Computed values

DD-PBE0 on HSE06 geometries predicts that an aluminum–oxygen divacancy in θ-aluminium oxide (C2/m) (charge 0, spin 1/2, on the Al site with 4 O at a mean 1.77 Å and the O site with 3 Al at a mean 1.83 Å, about Cs symmetry, nucleus: Al with 4 O at 1.73 to 1.80 Å, 3.37 Å from the atom with the most spin, mean of 2 alike) (remark: the isotropic part lacks core polarization) has an isotropic ²⁷Al HFCC of -0.41 MHz and a b(²⁷Al) = (A_∥ − A_iso)/2 of 0.49 MHz.

DD-PBE0 on HSE06 geometries predicts that arsenic at the nitrogen position in aluminum nitride (charge +2, spin 1, about Cs symmetry, nucleus: Al with 3 N at 1.84 to 1.86 Å and 1 As at 2.31 Å, 2.31 Å from the atom with the most spin) (remark: the isotropic part lacks core polarization) has an isotropic ²⁷Al HFCC of -10.5 MHz and a b(²⁷Al) = (A_∥ − A_iso)/2 of 1.31 MHz.